Calculated properties

Within LDA, CdO2Sn [#129] is found to have a computed direct gap E_g,dir of 1.124 eV.